At the HSE06+D3 level, AgGaP2Se6 (space group P-31c) shows a calculated band gap of 1.48 eV. When AgGaP2Se6 (α, orthorhombic, Pbca) is measured, the band gap is 2.6 eV.
At the MS-PBEl level, the Mg_Ga× defect (site 2 of 2) in trigonal Ga1 Mg2 (space group P31m) (54 atoms/cell) (remark: doubtful: the cells may differ in a second way, such as a distortion that only some of them made, so their differences needn't come from the stated change) shows a density of states within about 0.4 eV of the Fermi energy of 0.341 states/eV per atom.
According to HSE, monoclinic Al2 C2 Ta1 Zr3 (space group Cm) (remark: doubtful: it includes the strain energy of another functional's geometry) has a formation energy from the elements of -0.78 eV/atom.
At the HSE level, the V_Ba× defect (8-fold site) in triclinic As1 Ba2 Hg1 Sb1 (space group P1̄) (30 atoms/cell) shows a calculated largest spacing between adjacent energy levels near the Fermi level of 0.686 eV and a calculated energy gap between occupied and unoccupied states of 0.000 eV.
According to r²SCAN, the (101̄0) surface of rhombohedral Al1 Y4 Zn3 (space group R3̄m) (5.8-Å-thick slab) has a workfunction of 3.26 eV.
At the HSE level, the Au_Mg defect (site 1 of 3) in monoclinic Mg3 O4 Zn1 (space group Cm) (1-in-12 replacement) shows a calculated largest spacing between adjacent energy levels near the Fermi level of 1.252 eV, a calculated energy gap between occupied and unoccupied states of 1.062 eV, a total spin moment ms of the cell of 1 Bohr magnetons and a highest spin moment of any atom of 0.423 Bohr magnetons.
At the HISS level, monoclinic Mo2 S6 Se4 W3 (space group Cm) shows a calculated band gap of 1.59 eV.
According to SevenNet-l3i5 (machine-learned potential), tetragonal Ag1 Cu1 La1 Y1 (space group P4mm) has a formation energy from the elements of -0.25 eV/atom.
At the r²SCAN+D3(BJ) level, monoclinic Al3 As1 Bi1 Ga1 P2 (space group Cm) shows a volume per atom of 23.3 Å³ per atom.
At the SOGGA11 level, monoclinic Ba3 Cd3 Ga6 Li1 Zn2 (space group C2) (remark: doubtful: it includes the strain energy of another functional's geometry) shows an energy relative to the composition-weighted average of BaZnCdGa₂ and BaLiCdGa₂ in their Imm2 forms of -0.596 meV per atom.
According to r²SCAN+D4, the Sb_S defect (site 1 of 3) in hexagonal Ga₂S₃ (space group P6₁) (1-in-18 replacement) (remark: doubtful: it includes the strain energy of another functional's geometry) has a substitution energy of 2.50 eV.
According to GGA-PBEsol, monoclinic Al1 Pt5 (space group C2/m) has a density of states within about 0.2 eV of the Fermi energy of 0.810 states/eV per atom.